Simulation summary

La0.875Y0.125ScO3 (#62), random-alloy phase by r2SCAN => E_f -3.8 eV per atom
Br4 Li1 U1 (#12) by r²SCAN+rVV10 => E_f -1.7 eV per atom
Ge0.881Si0.119O2 (#136), random-alloy phase by r2SCAN => E_f -1.9 eV per atom
Pd1 Pt1 S4 (#12) by r²SCAN+rVV10 => E_f -0.3 eV per atom
Sr0.375Ca0.625V3O7 (Pnma), random alloy by r²SCAN+U => E_f -2.7 eV per atom
ZrGe0.1Si0.9O4 (#88), random-alloy phase by r2SCAN => E_f -3.3 eV per atom
pyrite-type GeN2 by r2SCAN => E_f 0.2 eV per atom
Y0.75Pr0.25VO3 (#62), random-alloy phase by r²SCAN+U => E_f -3.3 eV per atom
Y3AlO6 (Cmc21) by r2SCAN => E_f -3.7 eV per atom
RhAl0.733Zn0.267 (#221), random-alloy phase by r2SCAN => E_f -1.0 eV per atom
Cd1 P4 Si2 Zn1 (#82) by r2SCAN => E_f -0.3 eV per atom
Co1 F12 O4 S2 Sb2 (#2) by r²SCAN+U+rVV10 => E_f -2.1 eV per atom
FeNb2S4 (P-3m1) by r²SCAN+rVV10 => E_f -1.1 eV per atom
Nb3Te0.25Au0.75 (#223), random-alloy phase by r2SCAN => E_f -0.1 eV per atom
Ga4 Nb1 O8 (#12) by r2SCAN => E_f -2.2 eV per atom
MnPt0.25Rh0.75 (#221), random-alloy phase by r2SCAN => E_f -0.5 eV per atom